Calculated properties

[PBE0-D3(BJ)/SMD//B3LYP-D4] Si(OSiH₃)₂(OH)-OH + NH₄⁺/F⁻ (aqueous Si–O cleavage, SiO₂ cluster model), 3 further explicit waters, etchant at 1 mol/L, its parts already together, an alternative to the lowest path found, associative path (remark: this method missed its lab check): effective activation Gibbs energy at 25 °C (maximum rise above the lowest preceding minimum, reactants included) = 70.4 kJ mol⁻¹
[ωB97M-V/SMD//B3LYP-D4] the aqueous cleavage of the Sn-O bond of Sn(OH)3-OSn(OH)2CH3 (a cluster model of a tin-oxo resist) by F⁻, 3 further explicit waters, etchant at 1 mol/L, an alternative to the lowest path found, a path on which the metal first binds the new group (remark: this method missed its lab check; the metal has fewer neighbors than in many solids, so may react far more easily than its film; the metal may hold too few waters; ωB97M-V's barriers on metals are below measured ones; forms with a further bridge, which can be much lower, were left out): effective activation Gibbs energy at 25 °C (maximum rise above the lowest preceding minimum, reactants included) = 53.7 kJ mol⁻¹
[ωB97M-V/SMD//B3LYP-D4] aqueous Ge(OH)₃-OGe(OH)₃ + H₃PO₄ reaction (Ge–O cleavage, GeO₂ cluster model), 2 further explicit waters, etchant at 1 mol/L, associative path (remark: this method missed its lab check): effective activation Gibbs energy at 25 °C (maximum rise above the lowest preceding minimum, reactants included) = 35.0 kJ mol⁻¹, lg(k/s⁻¹) per bond from Eyring theory at 25 °C and c(etchant) = 1 mol/L = 6.7, log_10 of the per-bond second-order Eyring rate constant (M⁻¹ s⁻¹) at 25 °C in the dilute limit = 6.7
[PBE0-D3(BJ)/SMD//B3LYP-D4] aqueous cleavage of the Si-O bond of SiF₃-OSi(OH)₃ (a cluster model of SiO₂) by water (helped by acetic acid), 3 further explicit waters, etchant at 1 mol/L, an alternative to the lowest path found, associative path (remark: this method missed its lab check): effective activation Gibbs energy at 25 °C (maximum rise above the lowest preceding minimum, reactants included) = 32.7 kJ mol⁻¹
[PBE0-D3(BJ)/SMD//B3LYP-D4] the aqueous cleavage of the Si-O bond of SiF3-OHf(OH)3 (a cluster model of a silicate of Hf) by H3PO4, 3 further explicit waters, etchant at 1 mol/L, associative path (remark: this method missed its lab check; the metal has fewer neighbors than in many solids, so may react far more easily than its film; the metal may hold too few waters; forms with a further bridge, which can be much lower, were left out): effective activation Gibbs energy at 25 °C (maximum rise above the lowest preceding minimum, reactants included) = 59.4 kJ mol⁻¹, lg(k/s⁻¹) per bond from Eyring theory at 25 °C and c(etchant) = 1 mol/L = 2.4
[DLPNO-CCSD(T)/CBS//B3LYP-D4 plus ωB97M-V/SMD solvation] aqueous SiF₃-OSiH₃ + H₃PO₄ reaction (Si–O cleavage, SiO₂ cluster model), 1 further explicit water, etchant at 1 mol/L, an alternative to the lowest path found, associative path (remark: this method missed its lab check): effective activation Gibbs energy at 25 °C (maximum rise above the lowest preceding minimum, reactants included) = 68.0 kJ mol⁻¹
[ωB97M-V/C-PCM//B3LYP-D4] the aqueous cleavage of the Zr-O bond of Zr(OH)3-OZr(OH)3 (a cluster model of ZrO2) by oxalic acid, 3 further explicit waters, etchant at 1 mol/L, an alternative to the lowest path found, a path on which the metal first binds the new group (remark: this method missed its lab check; the vibrations don't confirm a saddle; the metal has fewer neighbors than in many solids, so may react far more easily than its film; the metal may hold too few waters; ωB97M-V's barriers on metals are below measured ones; forms with a further bridge, which can be much lower, were left out): effective activation Gibbs energy at 25 °C (maximum rise above the lowest preceding minimum, reactants included) = 76.3 kJ mol⁻¹
[LC-ωPBE-D3(BJ)/SMD//B3LYP-D4] the aqueous cleavage of the Si-O bond of SiF3-OSi(NH2)3 (a cluster model of silicon oxynitride) by H3PO4, 3 further explicit waters, etchant at 1 mol/L, associative path (remark: this method missed its lab check): effective activation Gibbs energy at 25 °C (maximum rise above the lowest preceding minimum, reactants included) = 28.6 kJ mol⁻¹, lg(k/s⁻¹) per bond from Eyring theory at 25 °C and c(etchant) = 1 mol/L = 7.8